compound  system  functional  remark  quadrupole coupling C_Q of ¹¹⁵In [MHz]  field-gradient asymmetry η
InGaZnO₄ in the amorphous phase  In atom (bonded to 5 O at 2.05 to 2.18 Å), non-defective cell, melt-quench realization 1  DFT-r2SCAN  such values missed their lab check, which had only other elements; a learned potential made the glass  236  0.75